DFT results

| compound | system | functional | remark | φBp at the interface where P points from the film into the electrode [eV] |
|---|---|---|---|---|
| ferroelectric orthorhombic (Pca2_1) HfO2(001) sandwiched between short-circuited Co-terminated CoSi2(001) electrodes | 8 cation planes in the film, lattice mismatch taken up by straining the CaF2-type CoSi2, sharp-interface monodomain model, polarization relative to the cubic fluorite parent | LDA on r2SCAN+rVV10 geometries | the same calculation in HSE06 missed its lab check; the electrode is strained by up to 5.6% | 1.38 |
| ferroelectric orthorhombic (Pca2_1) HfO2(001) sandwiched between short-circuited Ni-terminated NiSi2(001) electrodes | 8 cation planes in the film, lattice mismatch taken up by straining the CaF2-type NiSi2, sharp-interface monodomain model, polarization relative to the cubic fluorite parent | r2SCAN+rVV10 | the same calculation in HSE06 missed its lab check; the electrode is strained by up to 6.7% | 1.76 |
| zero-bias MIM junction of FE HfO2(001) (Pca2_1) with Rh(111) on both sides | single-domain slab with 8 cation planes, fcc rhodium strained to fit it, atomically abrupt interfaces, polarization measured from the cubic fluorite structure | LDA on r2SCAN+rVV10 geometries | the same calculation in HSE06 missed its lab check; the electrode is strained by up to 5.8% | 1.62 |